formula; symmetry; system; method; remark; result; measured
ThNI; -; bromine dopant on an iodine site in a sheet, with 25% bromine; HISS+SOC; -; ionization potential 6.77 eV; -
HfTaV₂Ge₂; Cmcm, No. 63; -; DFT (PBEsol); -; density of states N(E) averaged over approximately E_F ± 0.4 eV 0.475 states/eV per atom; -
Pt2S3Se; -; sheet; DFT (r2SCAN); doubtful; conduction band minimum below the vacuum level 4.79 eV; -
(110) Lu₂Ge₂O₇ surface; C2/m, No. 12; 5.4 Å thin film; hybrid DFT (HSE06); -; ionization potential 7.85 eV; -
(100) AuAsO₃ surface; C2/m, No. 12; 7.3 Å thin film; DFT (PBEsol); -; surface energy 0.64 J/m²; -
Ti₅Ge₃; P6₃/mcm, No. 193; platinum dopant on a germanium site, substituted fraction x = 1/12; hybrid DFT (HSE06); -; density of states N(E) averaged over approximately E_F ± 0.4 eV 0.462 states/eV per atom; -
WC-type HfS; P-6m2; (11-20) surface, 6.7 Å film; DFT (LDA); doubtful; WF 3.90 eV; -
Nb₆CoRh; Pm3̄, No. 200; -; DFT (r2SCAN); -; "density of states N(E) averaged over approximately E_F ± 0.4 eV 0.876 states/eV per atom; Voigt–Reuss–Hill shear modulus 91.32 GPa; Young's modulus (Voigt–Reuss–Hill average) 239.0 GPa; enthalpy of mixing ΔH_mix from the Pm3̄n end members Nb₃Rh and Nb₃Co 4.344 meV/atom; Poisson's ratio (Hill) 0.309; aggregate compressional wave velocity V_P 6.059 km s⁻¹"; -
(001) ordered Ta₀.₈Nb₀.₂C surface; I4/m, No. 87; 8.9 Å thin film; hybrid DFT (HSE06); doubtful; density of states N(E) averaged over approximately E_F ± 0.2 eV 0.206 states/eV per atom; -
MnAl12; Im-3; Tl substituting for Al, 8.33% Tl; BLYP; -; density of states N(E) averaged over approximately E_F ± 0.4 eV 0.384 states/eV per atom; -
SrHfO₃; R3̄c, No. 167; neutral strontium vacancy defect, 30-atom supercell; r2SCANh; doubtful: the moment doesn't fit the electron count, so bands are partly filled on this k-mesh; "computed max. energy gap near E_F 4.545 eV; computed E_LUMO − E_HOMO 0.000 eV; total spin magnetic moment of the cell 1 μ_B; largest atomic spin magnetic moment 0.364 μ_B"; undoped SrHfO3 (cubic perovskite, Pm-3m): band gap 6.1 eV
PdAu₆In₂; C2/m, No. 12; -; optB88-vdW; doubtful: it includes the strain energy of another functional's geometry; heat of formation -0.15 eV atom⁻¹; -
ZrTaO₄; P1̄, No. 2; niobium dopant on a zirconium site, substituted fraction x = 1/6; PBEsol+DMFT; -; "largest local d moment surviving at long times in the paramagnet 0.174 μ_B; maximum instantaneous local moment of a d shell 1.475 μ_B"; -
VAu₆Cu; Pmmm, No. 47; -; DFT (r2SCAN); doubtful: the cells may be in different spin or electronic states, so their differences needn't come from the stated change; density of states N(E) averaged over approximately E_F ± 0.4 eV 0.615 states/eV per atom; -
(110) Y₅Te surface; P4/mmm, No. 123; 5.4 Å thin film; r2SCAN+D3(BJ); -; density of states N(E) averaged over approximately E_F ± 0.2 eV 1.299 states/eV per atom; -
Ta2CoSi2; C2/m; -; SevenNet-0 (machine-learned potential); -; "Voigt–Reuss–Hill shear modulus 46.78 GPa; Young's modulus (Voigt–Reuss–Hill average) 130.7 GPa; Poisson's ratio (Hill) 0.398; aggregate compressional wave velocity V_P 4.941 km s⁻¹; S-wave velocity of the polycrystalline material 2.038 km s⁻¹; θ_D^el 284.4 K"; -